Computed values

| Crystal | System | Theory | Remark | ΔG_ads (harmonic approximation, 200 °C, 10 Pa) [eV] | ΔG_ads (harmonic approximation, 300 °C, 10 Pa) [eV] | ΔG_ads (harmonic approximation, 400 °C, 10 Pa) [eV] |
|---|---|---|---|---|---|---|
| Al(EtCp)Cl2 adsorbed on Al/Co-terminated CoAl(110) | - | optB88-vdW//rev-vdW-DF2 | the same calculation in rev-vdW-DF2 missed its lab check on binding energies | -1.59 | -1.28 | -0.98 |
| MoCp2Cl2 adsorbed on Mo(110) | - | rev-vdW-DF2 | this method missed its lab check on binding energies; some starts fell apart, so it may be short-lived | -2.09 | -1.80 | -1.52 |
| iPr-dad adsorbed on Al/Ni-terminated NiAl(110) | iPr-dad: 1,4-diisopropyl-1,4-diazabutadiene | rev-vdW-DF2 | this method missed its lab check on binding energies | -0.63 | -0.32 | -0.01 |
| RhF5 adsorbate on Si-terminated RhSi(011) with the MnP structure (lattice axes b < a < c) | - | RPBE//rev-vdW-DF2 | the same calculation in rev-vdW-DF2 missed its lab check on binding energies | -4.05 | -3.77 | -3.49 |
| atomic Cl adsorbed on Si-terminated ZrSi2(021) (axes c < a < b) | - | optB88-vdW//rev-vdW-DF2 | the same calculation in rev-vdW-DF2 missed its lab check on binding energies | -2.89 | -2.68 | -2.47 |
| Al(CH3CH(CH2)CH3)3 adsorbed on Al/Rh-terminated RhAl(110) | - | optB88-vdW//rev-vdW-DF2 | the same calculation in rev-vdW-DF2 missed its lab check on binding energies; some starts fell apart, so it may be short-lived | -0.35 | -0.04 | 0.27 |
| SiBr2* on Si-terminated t-MoSi2(112) | - | r2SCAN+rVV10//rev-vdW-DF2 | the same calculation in rev-vdW-DF2 missed its lab check on binding energies | -1.22 | -0.96 | -0.69 |
| CH2NH adsorbed on Si-terminated IrSi(011) (axes b < a < c) | - | r2SCAN+rVV10//rev-vdW-DF2 | the same calculation in rev-vdW-DF2 missed its lab check on binding energies | -0.59 | -0.31 | -0.04 |
| AlI/Al3Ta(110) (Al-terminated) | - | optB88-vdW//rev-vdW-DF2 | the same calculation in rev-vdW-DF2 missed its lab check on binding energies; the surface itself rearranges; some starts fell apart, so it may be short-lived | -0.38 | -0.13 | 0.12 |
| CH2CHCHCH2 adsorbed on Si-terminated TiSi2(111) (Strukturbericht C54) | - | optB88-vdW//rev-vdW-DF2 | the same calculation in rev-vdW-DF2 missed its lab check on binding energies | 0.16 | 0.43 | 0.71 |
| cyclo-[CH2CH2CH2CH2CH2] on Si-terminated NbSi2(10-12) | - | r2SCAN+rVV10//rev-vdW-DF2 | the same calculation in rev-vdW-DF2 missed its lab check on binding energies | 0.71 | 0.93 | 1.16 |
| atomic Cl adsorbed on Ni/Si-terminated NiSi(010) (axes b < a < c) | - | RPBE//rev-vdW-DF2 | the same calculation in rev-vdW-DF2 missed its lab check on binding energies | -2.20 | -2.00 | -1.80 |
| Cl(ads) as an atomic adsorbate on Si-terminated Mo3Si(110) | - | optB88-vdW//rev-vdW-DF2 | the same calculation in rev-vdW-DF2 missed its lab check on binding energies | -2.33 | -2.12 | -1.92 |
| cyclo[CH2CH2CH2CH2CH2]/TiSi(210) (Si termination, b < c < a) | - | optB88-vdW//rev-vdW-DF2 | the same calculation in rev-vdW-DF2 missed its lab check on binding energies | 0.53 | 0.76 | 0.99 |
| HCN adsorbed on Si-terminated CoSi2(111) | - | optB88-vdW//rev-vdW-DF2 | the same calculation in rev-vdW-DF2 missed its lab check on binding energies | -0.01 | 0.25 | 0.51 |
| SiH2Cl2/NiSi2(111) (Si-terminated) | - | rev-vdW-DF2 | this method missed its lab check on binding energies | 0.80 | 1.03 | 1.25 |
| TiI3/Al3Ti(110) (Al-terminated) | - | r2SCAN+rVV10//rev-vdW-DF2 | the same calculation in rev-vdW-DF2 missed its lab check on binding energies | -1.61 | -1.32 | -1.05 |
| C6H6 adsorbed on Ir(111) | - | rev-vdW-DF2 | this method missed its lab check on binding energies | -0.94 | -0.66 | -0.38 |
| CoCl2 adsorbed on the Co/Si termination of CoSi(100) | - | rev-vdW-DF2 | this method missed its lab check on binding energies | -2.58 | -2.30 | -2.02 |
| CH2CNH/δ-Ni2Si(100) (Ni-terminated, axes b < a < c) | - | optB88-vdW//rev-vdW-DF2 | the same calculation in rev-vdW-DF2 missed its lab check on binding energies | -0.58 | -0.30 | -0.03 |
| CuF adsorbed on Cu(111) | - | rev-vdW-DF2 | this method missed its lab check on binding energies | -1.24 | -1.01 | -0.78 |
| CH3Cl on Ni(111) | - | rev-vdW-DF2 | this method missed its lab check on binding energies | 0.60 | 0.81 | 1.01 |
| CH3CH2OH on W(110) | - | rev-vdW-DF2 | this method missed its lab check on binding energies | 0.24 | 0.48 | 0.72 |
| C2H4 adsorbed on Si/Ti-terminated Ti5Si3(0001) | - | optB88-vdW//rev-vdW-DF2 | the same calculation in rev-vdW-DF2 missed its lab check on binding energies; the program warned about an electronic state | -0.65 | -0.39 | -0.13 |
| Rh(MeCp)(chd) adsorbed on Rh(211) | chd: 1,3-cyclohexadiene | rev-vdW-DF2 | this method missed its lab check on binding energies | -1.76 | -1.45 | -1.15 |
| ScCp3 adsorbed on Sc/Si-terminated ScSi(010) (axes c < a < b) | - | rev-vdW-DF2 | this method missed its lab check on binding energies | -0.27 | 0.01 | 0.28 |
| CH3NC(CH3)NCH2/RuSi(110) (CsCl-type, Ru/Si-terminated) | - | optB88-vdW//rev-vdW-DF2 | the same calculation in rev-vdW-DF2 missed its lab check on binding energies | -0.90 | -0.59 | -0.28 |
| O3 on Ru(10-15) | - | RPBE//rev-vdW-DF2 | the same calculation in rev-vdW-DF2 missed its lab check on binding energies; some starts fell apart, so it may be short-lived | -2.17 | -1.93 | -1.70 |
| HF/θ-CuAl2(001) (Al-terminated) | - | r2SCAN+rVV10//rev-vdW-DF2 | the same calculation in rev-vdW-DF2 missed its lab check on binding energies; some starts fell apart, so it may be short-lived | 0.69 | 0.89 | 1.09 |
| RuCl4/RuAl(100) (Al-terminated) | - | optB88-vdW//rev-vdW-DF2 | the same calculation in rev-vdW-DF2 missed its lab check on binding energies | -5.51 | -5.23 | -4.95 |
| Al(C2H5)Cl2 adsorbed on the Al/Sc termination of Al3Sc(111) | - | optB88-vdW//rev-vdW-DF2 | the same calculation in rev-vdW-DF2 missed its lab check on binding energies | -0.54 | -0.27 | -0.01 |
| Al(CH3)ClI adsorbed on the Al-terminated (110) surface of γ-TiAl | - | RPBE//rev-vdW-DF2 | the same calculation in rev-vdW-DF2 missed its lab check on binding energies; some starts fell apart, so it may be short-lived | 0.39 | 0.66 | 0.93 |